{"formula": "rutile GeO2", "sg": "P42/mnm", "xc": "HSE06 (partly with r2SCAN force constants) + 3- and 4-phonon and isotope scattering", "remark": "not checked against measurements", "mean phonon scattering rate at 300 K (1.5 THz) [ns⁻¹]": 12, "mean phonon scattering rate at 300 K (2 THz) [ns⁻¹]": 23, "mean phonon scattering rate at 300 K (3 THz) [ns⁻¹]": 48, "mean phonon scattering rate at 300 K (4 THz) [ns⁻¹]": 82, "mean phonon scattering rate at 300 K (6 THz) [ns⁻¹]": 220, "mean phonon scattering rate at 300 K (8 THz) [ns⁻¹]": 270}
{"formula": "amorphous In-Zn-O with In:Zn = 1:3", "case": "O atom (bonded to 2 In and 2 Zn; 2.80 Å from the defect) at an O vacancy (charge +2; the missing O was bonded to 1 In and 4 Zn; nearest metals Zn at 2.0 Å, Zn at 2.0 Å, In at 2.3 Å, Zn at 2.8 Å and Zn at 2.9 Å)", "xc": "LAK on r2SCAN geometries", "remark": "such values missed their lab check; a learned potential made the glass", "quadrupole coupling C_Q of ¹⁷O [MHz]": 2.27}
{"formula": "otherwise H-capped GaN(0001) (in-plane strain ε = −1.5%)", "case": "reaction NH2* + H* → NH3(g) (recombinative desorption) at two neighbouring top atoms (Ga-NH2 and Ga-H), 3/4 ML H, 1.02 nm² supercell", "xc": "r2SCAN+rVV10", "remark": "the surface rearranged as it relaxed", "N-H distance at the transition state (a bond that the reaction forms) [Å]": 1.41, "Ga-H distance at the transition state (a bond that the reaction breaks) [Å]": 1.83, "Ga-N distance at the transition state (a bond that the reaction breaks) [Å]": 1.94, "lower bound on the transition state's imaginary frequency [cm-1]": 1210}
{"formula": "adsorbed CHCN on N/Ti-terminated TiN(100)", "xc": "optB88-vdW//rev-vdW-DF2", "remark": "the same calculation in rev-vdW-DF2 missed its lab check", "formation energy (against CH4(g), NH3(g) and H2(g)) [eV]": 3.33}
{"formula": "the reaction CH3CH2OH* → CH2CH2OH* + H* on Ru(0001) precovered with 1.3 PhEt per nm²", "case": "1.59 nm² cell, PhEt: ethylbenzene", "xc": "optB88-vdW//rev-vdW-DF2", "remark": "not checked against measurements", "reaction energy (each species adsorbed separately) [eV]": 0.00}
{"formula": "amorphous In-Ga-Zn oxide (In:Ga:Zn = 4:1:1)", "case": "H atom (of a hydroxyl; nearest O at 0.969 and 2.06 Å; its O has Ga at 1.91 Å (which has 4 O), In at 2.24 Å (6 O)) at interstitial H (charge -1; as a hydroxyl; nearest metals Ga at 2.4 Å, In at 2.6 Å, In at 2.7 Å, In at 2.8 Å and In at 3.2 Å)", "xc": "DFT (r2SCAN)", "remark": "such values missed their lab check, which had only other elements; a learned potential made the glass; metals trap two of the electrons, and in HSE06 such forms are almost never as stable as charge +1; includes a lasting rearrangement of the glass", "quadrupole coupling C_Q of ²H [MHz]": 0.285, "field-gradient asymmetry η": 0.05}
{"formula": "O vacancy with added N near the amorphous SiO₂/amorphous InGaZnO₄ interface", "case": "0.8 angstroms inside the InGaZnO₄ (amorphous) from interface 1", "xc": "HISS", "remark": "one site in one model; a metastable level in HSE06; the glass itself may hold the carrier; includes a wider rearrangement of the stack; the same calculation in HSE06 missed its lab check", "transition level above valence band of amorphous InGaZnO4 (+3/+2) [eV]": 2.95, "transition level above valence band of amorphous InGaZnO4 (+2/+1) [eV]": 2.58}
{"formula": "amorphous In-Zn-O with In:Zn = 5:1", "case": "In atom (bonded to 5 O at 2.02 to 2.29 Å), quenched sample no. 2, free of defects", "xc": "r2SCAN with semicore states", "remark": "such values missed their lab check, which had only other elements; a learned potential made the glass", "quadrupole coupling C_Q of ¹¹⁵In [MHz]": -441}
{"formula": "5-layer stack of WS2 in AbA BaB AcA CaC AcA stacking", "case": "site order: bottom to top, uppercase = anion", "xc": "HSE06 on r2SCAN+rVV10 geometries", "remark": "not checked against measurements", "conduction band minimum relative to the vacuum above (at 0.53 of the way from Γ to K) [eV]": -3.855, "share of the conduction band minimum on layer 1 from the bottom [%]": 15, "share of the conduction band minimum on layer 2 from the bottom [%]": 31, "share of the conduction band minimum on layer 3 from the bottom [%]": 27, "share of the conduction band minimum on layer 4 from the bottom [%]": 20, "share of the conduction band minimum on layer 5 from the bottom [%]": 7}
{"formula": "free pair of neutral vanadium and cadmium atoms", "case": "lowest-energy state found, with respect to the isolated atoms", "xc": "scalar-relativistic CCSD(T)", "remark": "not checked against measurements", "interaction energy (2.2 Å apart) [eV]": 1.213, "interaction energy (2.4 Å apart) [eV]": 0.407, "interaction energy (2.6 Å apart) [eV]": 0.087}
{"formula": "In₂O₃ with an amorphous structure", "case": "In atom (with a share of the trapped electrons; neighbours O at 2.08, 2.11, 2.19 and 2.45 Å; nearest metal In at 2.73 Å; 3.54 Å from the defect) at interstitial H (charge -1; as a hydroxyl; nearest metals In at 2.6 Å, In at 2.7 Å, In at 2.8 Å, In at 2.9 Å and In at 3.0 Å)", "xc": "HSE06 ΔSCF on r2SCAN geometries", "remark": "not checked against measurements; a learned potential made the glass; metals trap two of the electrons, and in HSE06 such forms are almost never as stable as charge +1; includes a lasting rearrangement of the glass; without the cell's charged background, about 0.2 eV higher per unit of positive charge", "core-level In 3d binding-energy shift (relative to its element's mean in the defect-free film) [eV]": -0.05}
{"formula": "isolated slab with 10 metal-atom layers built from bulk P42/nmc ZrO₂ in the (100) orientation", "case": "indices in the a, b, c = 3.6, 3.6, 5.2 Å setting, adsorbate-free", "xc": "one-shot HSE06 on r2SCAN+rVV10 orbitals and geometries", "remark": "not checked against measurements; it may have no barrier to the lower form; only metastable; the k-mesh can miss a band edge", "electron affinity (from the bulk band edge, mean of both faces) [eV]": 1.94}
{"formula": "SiMe3Cl adsorbed on bare rutile TiO2(110)", "case": "adsorbed without dissociation, 0.87/nm²", "xc": "r2SCAN+rVV10", "remark": "at best metastable, as a reacted form is lower in r2SCAN+rVV10", "shortest bond from adsorbate Cl to surface Ti [Å]": 2.76, "largest change in Si-Cl bond length on adsorption [Å]": 0.042, "largest change in Si-C bond length on adsorption [Å]": -0.011}
{"formula": "the gas-phase dissociation WOCl4(C2H4) → WOCl4 + C2H4", "xc": "r2SCAN-D4//ωB97X-D3(BJ)", "remark": "not checked against measurements", "bond dissociation energy at 0 K [eV]": 0.23}
{"formula": "(31-44) twin boundary in Mg-type Re", "xc": "DFT (r2SCAN)", "remark": "not checked against measurements; may depend on the cell's size", "work of separation [J/m²]": 5.81}
{"formula": "gamma-InSe", "sg": "R3m", "case": "interstitial O", "xc": "r2SCAN+rVV10", "Bader charge of the O atom (defect charge 0) [e]": -1.27}
{"formula": "free pair of neutral cobalt and technetium atoms", "case": "lowest electronic state found, unrestricted calculation", "xc": "scalar-relativistic MP2", "remark": "unlike r2SCAN's", "net number of unpaired spins (0.35 Å apart)": 0.00, "net number of unpaired spins (0.6 Å apart)": 2, "net number of unpaired spins (1.6 Å apart)": 0.00}
{"formula": "one Ca atom on free-standing pristine monolayer 1H-MoTe2", "xc": "r2SCAN+rVV10", "remark": "not checked against measurements; assumes that the spin changes freely", "barrier to pass through the sheet from where it lands [eV]": 1.90}
{"formula": "conversion of RuF₅* + SiH₃* to RuF₄* + SiH₃F* on the Ru/Si-terminated (110) slab of RuSi in its CsCl-type phase", "xc": "harmonic transition-state theory on r2SCAN+rVV10//rev-vdW-DF2", "remark": "the same calculation in rev-vdW-DF2 missed its lab check on barriers; the saddle has no imaginary mode on a rigid slab; further bonds break past the saddle", "log10 of the forward rate constant in s⁻¹ (200 °C, per site at unit coverages)": -2.8, "log10 of the forward rate constant in s⁻¹ (300 °C, per site at unit coverages)": -0.6, "log10 of the forward rate constant in s⁻¹ (400 °C, per site at unit coverages)": 0.9, "log10 of the backward rate constant in s⁻¹ (300 °C, per site at unit coverages)": -6.9}
{"formula": "gas-phase dissociation Ga(OiPr)2 → Ga(OiPr) + OiPr", "xc": "r2SCAN-D4//ωB97X-D3(BJ)", "remark": "not checked against measurements", "bond dissociation energy at 0 K [eV]": 1.68}
{"formula": "atomic S on the Ni/Si-terminated NiSi(111) surface", "case": "axes b < a < c, 1.3 S atoms/nm², most stable site", "xc": "rev-vdW-DF2", "remark": "this method missed its lab check on pure metals", "adsorption energy (S taken from gaseous H2S minus H2, negative if exothermic) [eV]": -1.38}
{"formula": "bare MgO(100)", "case": "surface Mg atom (bonded to 5 O, and to C of the adsorbate; 0.1 Å above the adsorbate-free surface's top heavy atom) beside intact adsorbed CF2, coverage 0.71 per nm²", "xc": "PBEsol ΔSCF on r2SCAN+rVV10 geometries", "remark": "its lab check passed, but had no case like this; at best metastable, as a reacted form is lower", "core-level Mg 2p3/2 binding-energy shift (relative to the substrate's own line) [eV]": 0.34}
{"formula": "GaAs", "sg": "F-43m, no. 216", "case": "Cd replacing Ga at the coherent twin interface with (111) twin plane, rotation twin, charge state -1, relative to the same bulk site on the lower-energy side of the polar boundary", "xc": "HSE06 on r2SCAN geometries (VASP)", "remark": "not checked against measurements; uncertain by about 0.005 eV from the potential step across the fault", "site energy (1.2 Å from the fault's middle towards the anion face, in hexagonal stacking) [eV]": -0.025, "site energy (2.0 Å from the fault's middle towards the cation face, in cubic stacking) [eV]": -0.004}
{"formula": "abstraction of one CH₃CH(CH₂)CH₃ ligand from Al(CH₃CH(CH₂)CH₃)3Cl* by Rh(PF₃)₂* to yield Al(CH₃CH(CH₂)CH₃)2Cl* and Rh(CH₃CH(CH₂)CH₃)(PF₃)₂* on Al/Rh-terminated RhAl(110)", "xc": "harmonic transition-state theory on rev-vdW-DF2", "remark": "this method missed its lab check on barriers; an adsorbate has partly split", "log10 of the backward rate constant in s⁻¹ (300 °C, per site at unit coverages)": -2.2}
{"formula": "interstitial Ru atom in amorphous hydrogenated silicon carbonitride, a-SiCN:H, containing 39 at.% H", "case": "q = +1 e, Fermi level in mid-gap, arithmetic mean over the global-minimum sites of the cells", "xc": "PBEsol on r2SCAN geometries", "remark": "not checked against measurements; the glass is a bond-switching model; the glass settled further in some cells", "solution energy (against bulk Ru) [eV]": 3.13, "solution energy (against a free Ru atom) [eV]": -4.63}
{"formula": "Ta-site Mg in amorphous Ru₃₇Ta₃₇N₂₆", "case": "average over sites", "xc": "PBEsol on r2SCAN geometries", "remark": "not checked against measurements; a learned potential made the glass; only 2 sites gave a value", "substitution energy (against bulk Mg and bulk Ta) [eV]": 1.20}
{"formula": "reaction SnBr₄(g) + e⁻ → SnBr₃⁺(g) + Br(g) + 2e⁻", "xc": "r2SCAN-D4//ωB97X-D3(BJ)", "remark": "not checked against measurements", "thermochemical threshold energy at 0 K [eV]": 11.22}
{"formula": "SrAg2", "sg": "Imma", "case": "r2SCAN structure, axes a < b < c", "xc": "LAK", "ballistic conductance per area (across the (111) plane) [×10¹⁵ S/m²]": 0.421}
{"formula": "the gas-phase dissociation GeH2Br2 → GeHBr2 + H", "xc": "CCSD(T)//ωB97X-D3(BJ)", "remark": "not checked against measurements", "bond dissociation energy at 0 K [eV]": 3.39}
{"formula": "the gas-phase oxidative addition Co(CO)3 + Si2H6 → Co(SiH3)2(CO)3", "xc": "r2SCAN-D4//ωB97X-D3(BJ)", "remark": "the same calculation in ωB97M-V missed its lab check on activation energies", "activation enthalpy at 298 K (from separated reactants, doublet path) [kJ/mol]": -46.7}
{"formula": "uncovered Cu(111) surface", "case": "reaction Et* → CH2=CH2* + H* (ligand's decomposition on a metal; following C2H6 → Et* + H), 0.88 nm² surface cell", "xc": "transition-state theory on RPBE//r2SCAN+rVV10", "log10 of the rate constant of crossing the barrier in s⁻¹ (100 °C)": 2.6, "log10 of the rate constant of crossing the barrier in s⁻¹ (200 °C)": 4.8, "log10 of the rate constant of crossing the barrier in s⁻¹ (300 °C)": 6.2, "log10 of the rate constant of crossing the barrier in s⁻¹ (400 °C)": 7.2}
{"formula": "amorphous Ta2O5 with 4.7 OH per nm²", "case": "reaction [C4H9O3P]H* + Hf(NMe2)4 → [C4H9O3P]Hf(NMe2)3* + HNMe2 (Hf(NMe2)4 = tetrakis(dimethylamido)hafnium) at a full inhibitor layer of butylphosphonic acid (bound by BuPO3H2 + OH* → PC4H10O3* + H2O; 4.7 per nm²), less one molecule per cell,, 1.27 nm² cell, gas at 10 Pa", "xc": "transition-state theory on r2SCAN+rVV10", "remark": "not checked against measurements; one patch of a glass that a learned potential made; the reference layer relaxed to a lower form; the slab has a lower form; with estimated vibrations", "log10 of the reaction probability per collision (250 °C)": -0.5}